Compound & Space group & Case & Method & Remark & Result \\
\hline
gas-phase ligand exchange Ni(dmap)2 + Si2H6 → NiH(dmap) + CH3N(CH3)CH2CH(CH3)OSiH2SiH3 & - & dmap: 1-dimethylamino-2-propoxide & ωB97X-D3(BJ) & - & distance between the newly bonded Ni and H atoms in the first product 1.56 angstrom; first-product Mayer bond order for the newly created Ni–H bond 0.95; q_Hirshfeld(Ni) in product 1 0.26 e; newly formed Si–O bond distance in product 2 1.65 angstrom; Mayer's bond order for the new silicon-oxygen bond in the second-listed product 1.12; Hirshfeld partial charge on Si at the reaction center of the second product 0.28 e \\
unsupported 6-cation-layer Hf₀.₅Zr₀.₅O₂ (001) slab cleaved from the monoclinic P21/c phase & - & Hf and Zr in alternate planes, with 4 H2O taken up on each face per 27 Å² cell & one-shot HSE06 on r2SCAN+rVV10 orbitals and geometries & not checked against measurements; some molecules are loosely bound and turn easily; sensitive to the arrangement of H; the k-mesh can miss a band edge & ionisation energy I measured to the lower of the slab's two vacuum levels 7.49 eV; χ (surface with lower E_vac) 1.91 eV \\
decomposition of chemisorbed or physisorbed CH₃CH to surface-bound CH₃C and H on Hf/N-terminated HfN(100) & - & - & optB88-vdW//rev-vdW-DF2 & not checked against measurements & ΔE_r (each adsorbed species calculated separately) 0.58 eV \\
a-In-Ga-O (cation ratio In:Ga = 1:5) & - & Ga atom (bonded to 5 O; 3.51 Å from the defect) at an O vacancy with one H 4.1 Å away (charge +1; as H on metal; the missing O was bonded to 3 Ga; the metals nearest to the vacant site are Ga at 2.2 Å, Ga at 2.6 Å, Ga at 2.9 Å, Ga at 3.1 Å and Ga at 3.1 Å) & DFT (r2SCAN) & such values missed their lab check; a learned potential made the glass & NQCC C_Q for Ga-71 -14.4 MHz; EFG asymmetry parameter η 0.82 \\
L10 TiAl(101) / 2.9 O atoms per nm² / L10 TiAl(101) junction & - & listed from the bottom up, close-packed rows parallel, the two leads aligned & LDA + Landauer transport & the same calculation in r2SCAN missed its lab check on sharp joins of pure metals; an idealized interface; its magnetic state is unsure & area-specific resistance 1.69 fΩ m²; electron reflection coefficient R (mean) 59.5 %; area-normalized Landauer conductance 0.3529 ×10¹⁵ S/m² \\
MoSi₂(101̄1) surface reaction CH₃CHCHC* → CH₂CHCHC* + H* (hexagonal crystal structure, Si-terminated slab) & - & - & harmonic transition-state theory on rev-vdW-DF2 & this method missed its lab check on barriers & log10 of the rate constant of the forward reaction in s⁻¹ at 200 °C 0.4; log10 of the rate constant of the forward reaction in s⁻¹ at 300 °C 2.6; log10 of the rate constant of the forward reaction in s⁻¹ at 400 °C 4.1; base-10 logarithm of the per-site reverse rate constant in s⁻¹ at 300 °C and unit coverages 2.1 \\
clean Si(001)-(2×1) surface & - & reaction In(CH3)3(g) → In(CH3)2* + CH3* (dissociative adsorption; the two halves go to the two atoms of one dimer) at whichever two nearby dimer atoms give the lowest path (bare Si and bare Si), 2.36 nm² cell & RPBE//r2SCAN+rVV10 & not checked against measurements & binding energy of the reactant to the surface (negative if bound) 0.03 eV \\
interstitial carbon close to the interface of Al₂O₃ with the (0001) face of 4H-SiC & - & 1.7 Å into the amorphous Al2O3 from interface 2, the C face, (000-1), of 4H-SiC against Al2O3, bonded to 1 Al + 2 O at charge 0, bonded to 2 Al + 1 O at charge -4, Fermi level at the VBM of 4H-SiC, against graphite & DFT (r2SCAN) & one site in one model; includes a wider rearrangement of the stack; involves a charge that breaks a bond of the interface's own; the defect moves or rebonds away from this site; not converged with the cell's size; not checked against measurements & formation energy (q = -2) 3.72 eV; formation energy (q = -3) 6.10 eV; formation energy (q = -4) 8.31 eV \\
Al & Fm3̄m & Ru on one Al site paired with F displaced from the center of a second, vacant Al site, 108-site supercell, 4.46 Å apart, on lattice sites 4.88 Å apart, sharing 1 host neighbour, F beside 3 Al & PBEsol on rescaled r2SCAN geometries & the same calculation in r2SCAN missed its lab check on indium's pairs in Cu and Ag; may include binding to the vacancy beside F; may not be converged with the k-mesh & binding energy (positive for attraction) 0.009 eV \\
amorphous Si4O5N2 & - & reaction Si-O + HCl → Si-Cl + H-O of one molecule with one Si-O bond, at one 1.64 Å bond picked as typical, with the attacked Si bonded to 3 O and 1 N, and the leaving O to 2 Si at an angle of 117° to the bond & PBE0-D3(BJ) on r2SCAN+rVV10 geometries & a learned potential made the glass & calculated E_LUMO − E_HOMO at Γ for the starting cell without the molecule 5.80 eV; calculated supercell band gap at Γ with the unreacted molecule nearby 5.80 eV; calculated gamma-point energy gap of the simulation cell at the TS geometry 5.78 eV; calculated supercell band gap at Γ in the product state 5.93 eV \\
Se on Si's site near the interface of pseudomorphic Si0.75Ge0.25 on Si(001) & - & 2.1 Å into the Si0.75Ge0.25 from interface 1, at a site bonded to 4 Si & DFT (r2SCAN) & one site in one model; the same calculation in HSE06 missed its lab check & defect effective U parameter centered on charge state +1 0.34 eV \\
m-HfO₂ & - & defect pair of a substitutional S impurity at the O site and a substitutional Sr impurity at the Hf site (S(O)–Sr(Hf)), in its lowest form at each charge & DD-r2SCAN & its two charges lie on unlike sites or axes; not checked against measurements & (0/2-) defect level above the top of the valence band 3.03 eV; d(E_T − E_V)/dp, 0/-2 level 8 meV/GPa; d[E_C − ε(0/-2)]/dP 0 meV/GPa \\
interstitial Mn in a-SiN:H with 20 at.% H & - & charge +1, mean over cells' lowest sites & DFT (r2SCAN) & the glass is a bond-switching model; charge or spin leaves the guest in some cells; the guest binds to a flaw of the glass in some cells & net atomic charge of Mn from Bader analysis 1.42 e; net spin magnetization 4.5 μ_B \\
zinc-blende GaAs & F-43m & interstitial W, charge +3, spin 3/2, about Td symmetry, nucleus: W with 4 Ga at 2.69 to 2.70 Å and 6 As at 2.80 to 2.81 Å, part of the defect and with the most spin & DD-PBE0 on HSE06 geometries & - & ∫(ρ↑ − ρ↓) dV over the atom's Voronoi cell 1.933 electrons \\
Cu substituting for W at the coincidence interface of tetragonal WSi₂(110) with N-terminated TiN(111) & - & one solute atom per 0.71 nm², matched at 4:9 surface cells, rotated by 0.2°, TiN strained by 1.2% and 0.4% & DFT (r2SCAN) & this method missed its lab check; an idealized interface, with no sites tried inside the TiN; the fracture surfaces are metastable & solute-induced change in the work of separation per solute atom in the Rice-Wang model, solute on the WSi₂ side after fracture (negative = embrittling) -1.45 eV; areal change in work of separation caused by the solute (negative if embrittling), solute on the WSi₂ fracture surface -0.33 J/m² \\
amorphous indium gallium zinc oxide with an atomic ratio of In:Ga:Zn = 2:3:1 & - & O atom (bonded to 1 In, 1 Ga and 1 Zn; 3.43 Å from the defect) at an O vacancy with one H 2.0 Å away (charge -1; as H on metal; the missing O was bonded to 1 In and 2 Ga; the metals nearest to the vacant site are In at 1.5 Å, Ga at 2.0 Å, Ga at 2.6 Å, Zn at 3.3 Å and Ga at 3.4 Å) & HSE06 on r2SCAN geometries & such values missed their lab check; a learned potential made the glass; it may ionize in a larger cell; metals trap two of the electrons, and in HSE06 such forms are almost never as stable as charge +1 & ¹⁷O quadrupolar coupling constant C_Q 5.62 MHz \\